Computed values

DFT (PBEsol) gives Ti9InGa2N3 (P-3m1) (remark: doubtful: the cell and its end members may not have kept one structure) an E_mix (ref. Ti3InN and Ti3GaN, both Pm-3m) of 3.682 meV/atom.